Simulation summary

Q: What does r²SCAN+rVV10 with HSE06 band edges give for the WTeSe/PdSe2 vdW heterojunction?
A: The electron barrier from the lower sheet into the upper is -0.243 eV.

Q: What does HSE06+SOC give for the MgS0.5Se0.4375Te0.0625/In0.4375Ga0.5625As0.8125P0.125Sb0.0625 heterojunction, pseudomorphic on InP(110)?
A: The hole barrier from the first layer into the second is -1.743 eV, the computed first layer's gap is 3.305 eV and the computed second layer's gap is 0.589 eV.

Task: estimate the r²SCAN+rVV10 result for Ag(001)/YF3(111) (remark: this method failed a lab check: a work of adhesion's change between two substrates).
Answer: work of separation 0.48 J/m², work of adhesion (at most twice the metal's surface energy) 0.48 J/m² and contact angle 129 degrees

Q: What does r²SCAN give for a-ZrO2 with an Ir3Cd overlayer (remark: a learned potential made the glass)?
A: The work function of the parted electrode is 4.150 eV and the unrelaxed work of separation is 1.139 J/m².

Task: estimate the r²SCAN+rVV10 result for a tetragonal Sr2Nb5O9(001)/NaCl-type TbTe(100) junction.
Answer: work of separation 2.37 J/m², shortest distance across 2.39 Å and contact potential 0.06 eV

Q: What does r²SCAN+rVV10 give for Ca(111) on Mo2C(111) (ζ-Fe2N structure)?
A: The work of separation is 2.33 J/m², the work of adhesion (at most twice the metal's surface energy) is 1.12 J/m², the contact angle is 0 degrees and the spacing is 1.64 Å.

Task: estimate the r²SCAN+rVV10 result for a hexagonal TaSi2(10-10)/cubic ErNiSb(100) junction.
Answer: shortest distance across 2.20 Å and interface dipole 0.20 eV

Task: estimate the r²SCAN+rVV10 result for a tetragonal TiAlN2(001) [rock salt (100)]/cubic AlSb(100) junction (remark: this method failed a lab check: work of separation).
Answer: work of separation 1.36 J/m²

Task: estimate the HSE06+SOC result for the Ge/GaAs0.25P0.625Sb0.125 heterojunction, pseudomorphic on GaAs(110) (remark: this method failed a lab check: barrier for electrons).
Answer: electron barrier from the first layer into the second 0.249 eV

Task: estimate the r²SCAN+rVV10 result for a body-centered cubic Mo(110)/tetragonal La2Pd2O5(100) junction (remark: this method failed a lab check: work of separation).
Answer: work of separation 2.78 J/m²

Q: What does r²SCAN give for Ni on Ge(110)?
A: The interface energy is 0.35 J/m².

Task: estimate the r²SCAN+rVV10 result for a tetragonal TiH2(112)/cubic Pd13Te3(100) junction.
Answer: work of separation 2.88 J/m², shortest distance across 2.09 Å and contact potential -1.46 eV

Task: estimate the r²SCAN+rVV10 with dielectric-dependent hybrid r²SCAN band edges result for a film of tetragonal Si3Ge(112) [diamond structure (110)] on cubic AlP(110) (remark: not checked against measurements).
Answer: valence offset (film less substrate) 1.55 eV and conduction offset (film less substrate) -0.20 eV

Task: estimate the r²SCAN+rVV10 with HSE06 band edges result for the orthorhombic NiGe(001)/monoclinic AlGa3N4(010) [wurtzite (11-20)] interface (remark: this method failed a lab check: a barrier's change between two metals on one substrate).
Answer: electron barrier 1.64 eV and hole barrier 2.09 eV

Q: What does r²SCAN with HSE06 band edges give for the Y5Si3/InAs(110) contact (remark: this method failed its lab check)?
A: The electron barrier is -0.48 eV and the hole barrier is 0.73 eV.

Task: estimate the r²SCAN+rVV10 result for a hexagonal Nb3S4(10-10)/face-centered cubic Rh(110) junction.
Answer: work of separation 2.49 J/m², shortest distance across 2.25 Å and contact potential -1.00 eV